* vacancy of Sb in free-standing monolayer antimonene (buckled honeycomb): r2SCAN+rVV10+SOC (remark: depends on the cell's size; such values missed their lab check) (+/0) charge transition level above the VBM -0.21 eV, (+/0) charge transition level below the CBM 1.44 eV, vacuum-referenced (+1/0) charge transition level -5.01 eV
* an adatom of W on free-standing monolayer 2H-WSe2: r2SCAN+rVV10 (remark: the same atoms are lower as another defect; such values missed their lab check) (0/-) charge transition level above the VBM 1.40 eV, (0/-) charge transition level below the CBM 0.31 eV, vacuum-referenced (0/-1) charge transition level -3.95 eV, (-/2-) charge transition level above the VBM 2.11 eV, (-/2-) charge transition level below the CBM -0.40 eV, vacuum-referenced (-1/-2) charge transition level -3.24 eV
* rutile germanium dioxide in #136, B on the O site: hybrid DFT (HSE06) (remark: an unsure finite-size correction; the host's gap may be too narrow) (5+/3+) charge transition level above the VBM 2.03 eV, (5+/3+) charge transition level below the CBM 1.78 eV
* an extra Zn atom in amorphous MgAl2O4, mean over cells' lowest sites: HSE06 on r2SCAN geometries (remark: not checked against measurements; a learned potential made the glass) (2+/0) charge transition level above the VBM 3.73 eV